We ran DFT (LDA) on the (001) surface of TiSi2-type titanium digermanide (11.0 Å thick layer) and found that its density of states within about 0.2 eV of the Fermi energy is 0.775 states/eV per atom. We ran DFT (PBEsol) on the (11-20) surface of Al2AsSb (P3m1, #156) (6.3 Å thick layer) and found that its E_vac − E_VBM is 5.11 eV. We ran DFT (r2SCAN) on the Zn_Ni defect in nickel (I4/mmm, #139) (biaxial ε∥ = +1.5% on (001), 12.5% Zn) and found that its density of states within about 0.4 eV of the Fermi energy is 1.034 states/eV per atom, its spin polarization near the Fermi level is -67.29 %, its total spin moment ms of the cell is 4.333 μB and its maximum local spin moment is 0.774 μB. We ran DFT (PBE) on the (100) surface of zirconia (P42/nmc, #137) (9.0 Å thick layer) and found that its E_vac − E_VBM is 5.10 eV. When the (100) surface of TiMo (Cmmm) (11.1 Å film) is calculated with DFT (PBE), the ⟨dNN⟩ is 2.624 Å, the geometric slab thickness excluding atomic radii is 9.411 Å and the minimum interatomic distance is 2.571 Å. We ran rev-vdW-DF2 on GeSb2Se2Te2 (R3m) and found that its atomic volume is 28.5 Å³ per atom. We ran DFT (PBE) on the Bi_Sn defect (next to 4 Ge) in Sn2Ge5Si (R3m, #160) (25% Bi doping) and found that its density of states within about 0.4 eV of the Fermi energy is 0.233 states/eV per atom. As measured, FeSi (P213) has a band gap of 0.05 eV (B20, at low temperature, approximate). When ε-FeSi (P213) is calculated with rSCAN, the theoretical largest energy gap near the Fermi level is 0.299 eV and the theoretical energy gap between occupied and unoccupied states is 0.299 eV. When a 2D sheet of Al2SeS (R3m, #160) (2 ML) is calculated with DFT (LDA) (remark: doubtful), the conduction band minimum below the vacuum level is 4.34 eV. When SnGeSi6O16 (C2/m, #12) is calculated with DFT (r2SCAN), the hole eff. mass (directional harmonic avg.) is 1.305 m0. When the neutral V_Te defect (site 1 of 2) in InGa3Te2Se2 (P3m1, #156) (32 atoms/cell) is calculated with hybrid DFT (HSE06), the theoretical largest energy gap near the Fermi level is 0.423 eV and the theoretical energy gap between occupied and unoccupied states is 0.409 eV. We ran DFT (LDA) on a 2D sheet of bismuth telluride (R-3m, #166) (1L) and found that its cleavage energy Ecl is 0.30 J/m2. When the (101) surface of Ca3Cu2O4Cl2 (I4/mmm, #139) (3.8 Å thick layer) is calculated with DFT (LDA), the work function Φ is 5.52 eV. When Fe3CoB4 (Pm) is calculated with PW91 (remark: doubtful: it includes the strain energy of another functional's geometry), the formation enthalpy is -0.34 eV atom⁻¹. When the (110) surface of α-tungsten (17.9 Å thick layer) is calculated with DFT (PBE), the density of states within about 0.2 eV of the Fermi energy is 0.598 states/eV per atom. We ran GFN1-xTB (tight binding) on In2AlGaP4 (Cm, #8) and found that its atomic volume is 23.8 Å³ per atom.